DFT results

compound  space group  functional  atomic volume [A^3/atom]
Pb₃Sn₃Si₂  Pmm2, no. 25  r²SCAN  33.4